Computed values

Crystal	Case	Functional	Remark	Result
CO on Si-terminated C54-TiSi2(111)	-	rev-vdW-DF2	-	d_min(C–Ti), adsorbate C to surface Ti 2.06 Å; C–O bond length in the adsorbate 1.16 Å
CH3 on the bare TiN(100) surface	0.86 intact molecules per nm²	r²SCAN+rVV10	-	d_min(C_ads-Ti_surf) 2.16 Å; largest change in C-H bond length on adsorption 0.018 Å
RuCp2 adsorbed on chlorinated rutile TiO2(110), with 2.6 terminal Cl and 2.6 bridging Cl per nm²	0.87 intact molecules per nm²	r²SCAN+rVV10	the gap nearly closes, so it's sensitive to the cell and method	d_min(C_ads-Ti_surf) 2.81 Å; largest change in Ru-C bond length on adsorption -0.022 Å; largest change in C–C bond distance upon adsorption 0.010 Å
CHCHC adsorbate on Al-terminated γ-TiAl (110)	-	rev-vdW-DF2	-	d_min(C–Ti), adsorbate C to surface Ti 2.07 Å; d_min(C–Al), adsorbate C to surface Al 2.06 Å; largest C-C bond length inside the adsorbate 1.47 Å; d_max(C-H) within the adsorbate 1.11 Å
Cp adsorbed on Si-terminated TiSi(210) (axes b < c < a)	-	rev-vdW-DF2	-	d_min(C–Ti), adsorbate C to surface Ti 2.38 Å; largest C-C bond length inside the adsorbate 1.43 Å